Computed values

Within r2SCAN meta-GGA, intermetallic V3WIr4 (space group Cmmm) is found to have a magnetization of 0.073 T and a spin polarization at the Fermi level of 14 %.
Within HSE06 hybrid DFT, RbLi7Si2O8 (space group C2/m) is found to have a calculated band gap of 6.71 eV.
intermetallic TiMnRu2 (space group Fm-3m) was studied in r2SCAN meta-GGA, where its magnetic moment equals 0.00 μ_B/atom.
Within r2SCAN meta-GGA, Ba2EuB6O12 (space group R-3) is found to have a Ba 5p electron count per atom (filled states) of 5.9, an occupied Ba 5p band center relative to the valence band maximum of -15.10 eV, a Eu 5d electron count per atom (filled states) of 0.7, an occupied Eu 5d band center relative to the valence band maximum of -7.29 eV, a Eu 4f electron count per atom (filled states) of 7.0 and an occupied Eu 4f band center relative to the valence band maximum of -0.08 eV.
TaV2 (space group P63/mmc) was studied in r2SCAN meta-GGA, where its Ta 5d partial density of states at the Fermi level per eV per Ta atom equals 0.39 and its V 3d partial density of states at the Fermi level per eV per V atom equals 0.73.
Within r2SCAN meta-GGA, intermetallic InGaSn4 (space group Immm) is found to have an average volume per atom of 26.0 Å3/atom.
Within r2SCAN+rVV10, SrHfTe3 (space group C2/m) is found to have a me*[010] of 0.44 m_0, an effective mass of electrons at an angle of 11° to [101] of 0.45 m_0 and an effective mass of electrons at an angle of 6° to [10−1] of 1.2 m_0.
the lutetium iridium bromide Lu6IrBr10 (space group P-1) was studied in r2SCAN+rVV10 shifted to the HSE06 gap, where its refractive index in the long-wavelength limit equals 2.84, its optical dielectric constant equals 8.07, its refractive index at 589 nm equals 2.78, its double refraction at long wavelengths equals 0.415, its Δn(589 nm) equals 0.401 and its direct-transition absorption onset at α = 1 × 10⁴ cm⁻¹ equals 0.53 eV.
Within r2SCAN+rVV10, the cesium calcium samarium chloride CsCaSmCl6 (space group P-31c) is found to have an average volume per atom of 35.6 Å3/atom.
Within r2SCAN+rVV10 shifted to the HSE06 gap, KC6O3NH2Cl2 (space group P-1) is found to have a calculated optical absorption onset relative to Eg of 0.00 eV, a direct-transition absorption onset at α = 10 × 10⁴ cm⁻¹ of 2.37 eV, a direct contribution to the absorption coefficient at 589 nm of 0.00 per μm and a theoretical maximum power conversion efficiency of a 0.5 μm thick solar cell from direct absorption of 15.7 %.
the sodium lithium vanadium oxide NaLiV2O6 (space group C2/c) was studied in r2SCAN meta-GGA, where its E_hull equals 0.0 meV atom⁻¹, its E_coh per atom equals 5.43 eV atom⁻¹ and its calculated density equals 2.84 g/cm³.
the cesium bromide CsBr4 (space group P21/c) was studied in r2SCAN+rVV10, where its effective mass of holes in the b direction equals 5.2 m_0, its mh at 11° to [001] equals 7.3 m_0 and its hole eff. mass (11° from bc-plane normal) equals 8.1 m_0.
Within r2SCAN+rVV10 shifted to the HSE06 gap, PtTeBr2 (space group P-1) is found to have a refractive index in the long-wavelength limit of 3.29, an optical dielectric constant of 10.8, a refractive index at 589 nm of 4.52, a double refraction at long wavelengths of 0.680, a Δn(589 nm) of 1.614 and a direct-transition absorption onset at α = 1 × 10⁴ cm⁻¹ of 1.57 eV.
intermetallic Mo3Cr5 (space group Cmmm) was studied in r2SCAN meta-GGA, where its Mo 4d electron count per atom (filled states) equals 5.2, its band center ε_4d − EF of occupied Mo states equals -2.85 eV, its Cr 3d electron count per atom (filled states) equals 5.0 and its band center ε_3d − EF of occupied Cr states equals -2.34 eV.
Bi2HgO4 (space group C2/m) was studied in r2SCAN meta-GGA, where its r2SCAN-calculated gap in the absence of spin-orbit effects equals 2.36 eV.
the strontium calcium palladium oxide SrCaPdO3 (space group C2/m) was studied in HSE06 hybrid DFT, where its calculated band gap equals 2.16 eV.